Simulation summary

GdSbO4 [No. 88] / r2SCAN / magnetic moment: 0.0 μB/atom
OsBiS [No. 14] / r²SCAN+rVV10 / bulk modulus: 147 GPa